First-principles data

oxidative addition reaction Rh(CH₂CHCH₂)(CO) + N₂H₄ → Rh(CH₂CHCH₂)(NH₂)₂(CO) in the gas phase by ωB97X-D3(BJ) (remark: a species has a lower, rearranged form) => distance between the formerly bonded N atoms in the product 2.70 angstrom, Mayer bond order of the broken N–N bond in the product 0.02, interatomic distance of the shorter new Rh-N bond in the product 1.90 angstrom, MBO(Rh-N), shorter new bond, product 0.97, d(Rh-N), longer new bond, product 2.04 angstrom, Rh-N Mayer bond order of the longer new bond in the product 0.77